First-principles data

EV93 gives CsSe3 (P-1) a theoretical band gap of 1.0 eV.
GGA-PBEsol gives Fe3PtPd2Ni2 (Amm2) (+1% biaxial strain in the (010) plane, other dimensions held) a magnetic moment per atom of 1.4 μB/atom.
TM gives Y2Mo2O7 pyrochlore an electronic DOS in a window of about ±0.4 eV centered on the Fermi energy of 0.251 states/eV per atom, an electron spin polarization in an energy window around EF of 97.51 % and a max. atomic spin moment ms of 1.710 μ_B.
SevenNet-l3i5 (machine-learned potential) gives Na2CdBr4 (Cmmm) (-2.25% uniaxial strain along [001]) a strain energy Es of 1.347 meV atom⁻¹ and a uniaxial stress σ (positive in tension) of -0.627 GPa.
GGA-PBEsol gives PbCoC2O6 (R-3m) a magnetic moment per atom of 0.3 μB/atom.
MACE-MPA-0 (machine-learned potential) gives InHBr2 (I4/mcm) an enthalpy of formation of -0.6 eV atom⁻¹.
r²SCAN predicts that La5KS8 (I-4) has an enthalpy of formation of -2.4 eV atom⁻¹.
HSE gives SrCaFePbO6 (F-43m) a theoretical band gap of 0.0 eV.
HSE predicts that ScAgZn4 (P63mc) has a mean atomic volume of 16 Å³ per atom.
r2SCAN+D3(BJ) predicts that C4H5IN2O (P-1) (at 2 GPa) has a reciprocal of the direction-averaged inverse hole effective mass of 2.430 m_0.
HISS predicts that Re3Si (Fm-3m) has a C44 of 83.92 GPa, a Poisson's ratio (Hill) of 0.398, a vL (polycrystal) of 5.214 km s⁻¹, a vt (polycrystal) of 2.149 km s⁻¹ and a ΘD (elastic) of 302.4 K.
HSE gives RhNiPt2Al4 (Imm2) (-0.8% uniaxial strain along [010]) an electronic DOS in a window of about ±0.4 eV centered on the Fermi energy of 0.318 states/eV per atom.
PET-OMat-S (machine-learned potential) gives Ru5Co3 (Im-3m) (remark: without LO-TO splitting) an ω_max(Γ) of 244 cm⁻¹.
GGA-PBEsol gives Fe2Pd3Pt2Ni (Amm2) (-3% uniaxial strain along [010]) a d_max from Fe to its first coordination shell of 2.722 Å and an average Poisson strain of 0.960 %.
HLE16 gives KAuS2O8 (P-1) (remark: doubtful) a reciprocal of the direction-averaged inverse hole effective mass of 3.882 m_0.
r²SCAN gives Lu4FeZn3 (P4/mmm) a mean atomic volume of 20 Å³ per atom.
WC gives hematophanite (Pb4Fe3O8Cl) (at 12 GPa) a magnetic moment per atom of 0.7 μB/atom.
revTPSS gives Cd2Be3S5 (I-4m2) a me* of 0.25 m_0.
OFR2 predicts that Nb4WMo3 (I4/mmm) (I4/mmm order with 42% unlike pairs) (remark: doubtful: it includes the strain energy of another functional's geometry) has a relative energy E_rel (reference: P4/mmm ordering) of 0.819 meV atom⁻¹.
GGA-PBEsol gives a freestanding sheet of B2NAs a CBM depth below vacuum of 4.0 eV.
r²SCAN predicts that a freestanding sheet of vanadium tribromide (on the lattice of VCl3) (remark: doubtful: the cells may be in different spin or electronic states, so their differences needn't come from the stated change) has a max. atomic spin moment ms of 1.889 μ_B.
HSE12s predicts that C15H7Cl2N4O2 (P21/c) (at 0.5 GPa) has a me* of 0.85 m_0.
GGA-PBEsol gives Al2TeO6 (P-31m) (+3% biaxial strain in the (11-20) plane, other dimensions held) a me* of 0.24 m_0.
GLLB-SC gives Ruddlesden-Popper distrontium titanate (I4/mmm) (+3% uniaxial strain along [110]) (remark: doubtful) a me* of 0.80 m_0.